- Mo6BiSe8 [R-3], neutral Se vacancy (3-fold site), 30-atom cell, from the pure elements: MACE-MPA-0 (machine-learned potential) defect formation enthalpy ΔHf 2.4 eV